RPBE on rescaled r2SCAN geometries gives a free-standing 1.32 nm thick (101) film of Pt2Si in I4/mmm (12 atomic layers, both faces Pt-terminated and cut 0.82 Å above the next Si layer, 300 K, current along [010]) (remark: not checked against measurements) a ballistic-limit G/W (chemical potential shift Δμ = -0.2 eV) of 6.74 G₀/nm, a ballistic-limit G/W (chemical potential shift Δμ = -0.1 eV) of 6.39 G₀/nm, a ballistic-limit G/W (chemical potential shift Δμ = +0.1 eV) of 7.97 G₀/nm and a ballistic-limit G/W (chemical potential shift Δμ = +0.2 eV) of 8.38 G₀/nm.